First-principles data

With DFT-r2SCAN, we obtain for ZnTe (#216) (in tension along [111], other stresses relaxed) a stiffness of the softest long-wavelength acoustic wave (at 12.5% tensile strain) of 10.4 GPa.